r²SCAN+rVV10 with HSE06 band edges predicts that an As interstitial in molybdenite (MoS2) in P63/mmc (remark: further charges may be stable) has a N_unpaired (q = +3) of 0.00, a N_unpaired (q = +2) of 1 and a N_unpaired (q = -1) of 0.00.
r²SCAN with HSE06 band edges predicts that an Al substitutional on Ti in titanium tin oxide (Ti3Sn7O20) in Cmmm (site 2a at 0 0 0) (remark: further charges may be stable) has a N_unpaired (q = 0) of 1 and a N_unpaired (q = -1) of 0.00.
r2SCAN predicts that Al on Hf's site next to Sc on Hf's site in HfO2 in Pca21 has a binding energy Eb for Al_Hf′ + Sc_Hf′ -> (Al_Hf–Sc_Hf)′′ (energy cost of separating the pair) of -0.09 eV.
r²SCAN+rVV10 with HSE06 band edges predicts that a P substitutional on S in cinnabar (HgS) in P3221 has a N_unpaired (q = +3) of 0.00, a N_unpaired (q = +2) of 1, a N_unpaired (q = +1) of 0.00, a N_unpaired (q = 0) of 1 and a N_unpaired (q = -1) of 0.00.
r2SCAN predicts that C and N on each other's sites in Sc2(CN2)3 in R-3c (charge: 0) has an antisite pair formation energy (nearby sites) of 2.89 eV.
r²SCAN with HSE06 band edges predicts that a H interstitial in rhombohedral DyOF (in the growth that favours it most) has a defect formation energy ΔHD,q (q = +1, EF = EV) of -1.74 eV and a defect formation energy ΔHD,q (q = -1, EF = EV) of 5.89 eV.
HSE06 gives the (021) surface of CoC4N2H4Cl2 in Cmmm (terminated by 0.5 Cl (out of C2Cl) over 2 H, C2Cl0.5 (out of C2Cl) and CoN2, from the bulk band edges) an EA of 4.11 eV.
HSE06 predicts that a missing Al atom in ordered Ga0.25Al0.75As in P-43m has a trap level Et − Ev (−2/−3) of 1.30 eV and a trap depth Ec − Et (−2/−3) of 0.60 eV.
HSE06 predicts that the (110) surface of stannite Cu2ZnGeS4 in I-42m (terminated by a half-occupied layer of Cu2S2 over ZnGeS2, from the bulk band edges) has an ionization potential (IP) of 6.16 eV.
r2SCAN predicts that the (010) surface of La4N2S3 in Pnnm (ending in S over La) has a specific surface energy of 0.85 J/m².
r2SCAN gives the (001) surface of La2NiAl4Ge2 in I4/mmm (ending in La over Ge) a perpendicular relaxation of the outermost lanthanum atoms away from the slab's central plane of -0.18 Å.
HSE06 gives Sc on the Ba site in barium silver scandium sulfide (BaAgScS3) in Pnma (remark: further charges may be stable) a trap level Et − Ev (+1/0) of 1.78 eV and a donor ionization energy (+1/0) of 0.10 eV.
r2SCAN predicts that the (0001) surface of LiNbO3-type ZnSnO3 in R3c (terminated by a half-occupied layer of Sn over 3 O) has a vacuum work function of 7.31 eV.
r²SCAN with HSE06 band edges gives a missing Bi atom in antiperovskite Ca3BiN (in the growth that favours it most) (remark: further charges may be stable) a defect formation energy ΔHD,q (q = +2, EF = EV) of -0.24 eV, a defect formation energy ΔHD,q (q = +1, EF = EV) of -0.11 eV and a defect formation energy ΔHD,q (q = 0, EF = EV) of 0.93 eV.
r²SCAN with HSE06 band edges gives a Tl substitutional on Pb in lead zirconium titanium oxide (Pb5Zr4TiO15) in Cm (site 2a at -0.0 0 0.8, in the growth that favours it most) (remark: further charges may be stable) a formation energy with the Fermi level at midgap of -0.20 eV.
r²SCAN+rVV10 with HSE06 band edges predicts that a missing Ba atom in barium selenide (BaSe2) in C2/c (remark: further charges may be stable) has a trap level Et − Ev (−1/−2) of 0.96 eV and a trap depth Ec − Et (−1/−2) of 0.68 eV.
HSE06 gives the (101) surface of Zn2SnSiP4 in I-4 (ending in Zn over P, from the bulk band edges) an EA of 3.56 eV.
r2SCAN gives a Mg substitutional on Al next to a Si substitutional on Al in rhombohedral LaAlO3 in R-3c a minimum computed energy of the pair at 5.36 Å relative to the pair at its shortest separation (total charge 0) of 0.15 eV and a minimum computed energy of the pair at 5.37 Å relative to the pair at its shortest separation (total charge 0) of 0.15 eV.
HSE06 predicts that the (103) surface of C9H7BrCuN3O2 in P-1 (terminated by 2 H over CuH, from the bulk band edges) has an ionization potential (IP) of 5.26 eV.
r2SCAN gives the (101) surface of bismuth tantalum oxide (Bi4Ta2O11) in P-1 (terminated by 2 O (out of BiO2) over Bi (out of BiO2) and Bi, from the bulk band edges) an EA of 2.47 eV.
r²SCAN+rVV10 with HSE06 band edges predicts that Zr on La's site in La3CuGeSe7 in P63 has a zero-phonon line for hole capture in charge state -3 of 1.37 eV, a reorganization energy for hole capture by the q = -3 defect of 0.21 eV, an average phonon energy for hole capture in charge state -3 of 12 meV, a classical NMP hole-capture barrier (initial charge state -3) of 1.63 eV, a PL band maximum ħω_max for radiative capture of a VBM hole in charge state -3 of 1.16 eV and an emission linewidth at 300 K for hole capture by the -3 charge state of 0.25 eV.
r²SCAN+rVV10 with HSE06 band edges predicts that a missing Bi atom in bismuth tungsten oxide (Bi6WO12) in R-3 (in the growth that favours it most) has a formation energy with the Fermi level at midgap of 1.42 eV.
r2SCAN predicts that the (001) surface of Bi2WO6 in C2/m (ending in Bi over O) has a perpendicular relaxation of the outermost bismuth atoms away from the slab's central plane of -0.29 Å.
r2SCAN gives CaAl2O4-II an enthalpy of formation of -3.32 eV atom⁻¹. In experiments on CaAl2O4 (P21/c), the formation enthalpy is -3.4369 eV/atom (298 K).